Calculated properties

We ran DFT-PBE on YGaN2 [P3m1] and found that its lowest zone-center optical phonon frequency (negative if imaginary) is 118.2 cm⁻¹.